DFT results

monoclinic InGaAlN₃ [P2₁] by PBEsol => low-frequency dielectric constant 10.9
defect chalcopyrite ZnAl₂Se₄ by PBEsol => low-frequency dielectric constant 9.2